Simulation summary

Compound; Symmetry; System; Functional; Remark; Result
adsorbed CH₄ on clean anatase-TiO₂(001); -; 0.78 intact molecules per nm²; r2SCAN+rVV10; "the real surface's reconstruction is left out; the surface is metastable, as it has a lower form"; adsorption energy (negative if bound) -0.21 eV
C; Fd-3m; Si on C's site next to interstitial H, net spin 1 μB at charge 0 and 0 μB at charge -1, in a metastable form at charge 0; r²SCAN; "the pair isn't bound at some charges; this method missed its lab check"; "(0/1−) level relative to the valence band maximum 2.74 eV; (0/1−) level's depth below the conduction band minimum 1.62 eV"
the (31-43) twin boundary in WC-type TaN; -; -; LAK + Landauer transport; "the same calculation in r2SCAN missed its lab check on pure metals' clean boundaries; a lower structure may exist; sensitive to the cell, as the crystal has few channels"; "specific resistance (resistance × area) 90.1 fΩ m²; mean reflection coefficient for electrons 69.9 %; Landauer conductance per unit area 0.007757 ×10¹⁵ S/m²"
HCOO/Ru(101̄5) with 1.8 EtCp nm⁻² preadsorbed; -; lateral cell area: 1.69 nm²; rev-vdW-DF2; -; "minimum bond length from adsorbed-species oxygen to surface ruthenium 2.09 Å; longest O-C bond length in the adsorbate 1.27 Å; C–H bond length in the adsorbate 1.11 Å"